monoclinic RuPSe [P21/c, #14] | LDA | calculated smallest direct gap 0.838 eV
BiInO3 [Cm] | HSE06 | calculated electronic band gap 3.72 eV
triclinic Si2Sb2TeSe5 [P1, #1] | MACE-MPA-0+D3(BJ) (machine-learned potential) | atomic volume 27.1 Å3/atom
cubic Pb2AlTaO6 [Fm-3m, #225] | SevenNet-0 (machine-learned potential) | VRH shear modulus G 81.31 GPa | Young's modulus E in the Hill approximation 211.2 GPa | single-crystal elastic constant C11 258.4 GPa | single-crystal elastic constant C12 133.4 GPa | single-crystal elastic constant C44 96.99 GPa | Poisson's ratio from the Hill-averaged bulk and shear moduli 0.299
tetragonal ZnIn2SnP4 [I-42m, #121] | PBEsol | atomic volume 23.8 Å3/atom
WAl3 [P4/mmm] | PBEsol | atomic volume 15.6 Å3/atom
tetragonal V7Cr [I4/mmm, #139], +1.5% equibiaxial strain in (001) | r2SCAN (remark: without LO-TO splitting) | highest phonon wavenumber at q = 0 (without LO–TO splitting) 282 1/cm
tetragonal Y4Co4Si3Ge [I4mm, #107] | PET-OMat-S (machine-learned potential) | VRH shear modulus G 54.23 GPa | Young's modulus E in the Hill approximation 134.9 GPa | frequency of the highest optical mode at Γ in the computed cell 352.2 1/cm | ΔE_mix vs. P4/nmm YCoSi and P4/nmm YCoGe 1.465 meV/atom | Poisson's ratio from the Hill-averaged bulk and shear moduli 0.244 | polycrystalline longitudinal elastic wave velocity vl 5.221 km/s